First-principles data

## (111) surface of germanium with every outermost atom terminated by a single fluorine atom, etch step (*Ge)3GeF + H(g) → (*Ge)2GeHF + *Ge• (H• breaking the Ge-Ge back bond), computational cell spanning 1.25 nm² in the surface plane
r²SCAN+rVV10 results
remark: a structure isn't fully relaxed
ZPE(product) − ZPE(separated reactants): 0.19 eV

## gas-phase proton-transfer reaction GeCl₂I₂ + HI → GeClI₃ + HCl
PBE0-D3(BJ)//ωB97X-D3(BJ) results
remark: the same calculation in ωB97M-V missed its lab check on activation energies
activation enthalpy at 298 K relative to the separated reactants on the singlet surface: 111.9 kJ mol⁻¹

## hydroxylated (1̄11) surface of monoclinic HfO₂ (2.3 terminal OH/nm², 2.3 bridging OH/nm², 2.3 H₂O/nm²), surface O atom (bonded to H and 3 Hf; donating an H bond to O; 1.5 Å below the adsorbate-free surface's top heavy atom) beside reacted acetylacetone (enol) (split into C5H7O2 (on Hf) and H (on O)), coverage 0.76 × 10¹⁴ cm⁻²
r²SCAN on r²SCAN+rVV10 geometries results
remark: other products may be lower
atoms-in-molecules (AIM) charge on O in the ground state: -1.39 e
O Bader charge (core-hole state, incl. hole charge): -0.88 e

## N₂H₄(a) → 2 NH₂(a) over Ir(100)
optB88-vdW//rev-vdW-DF2 results
remark: the same calculation in rev-vdW-DF2 missed its lab check
forward barrier E_a,fwd, referenced to the adsorbed reactant: 0.22 eV
apparent activation energy relative to the gas-phase reactant: -1.69 eV